Task: estimate the PBEsol result for trigonal ZrTi2Pt3Si3 (P3m1).
Answer: hole mass (harmonic mean over directions) 0.674 m_e

Task: estimate the PBEsol result for orthorhombic MnCo2Pt5 (Cmmm).
Answer: calculated band gap 0.00 eV